DFT results

| Formula | Space group | Theory | Remark | Energy of mixing from ZrAuGa and ZrAuAl in the F-43m structure [meV/atom] |
|---|---|---|---|---|
| GaAlAu2Zr2 | P-4m2 | LDA | doubtful: it includes the strain energy of another functional's geometry | -0.206 |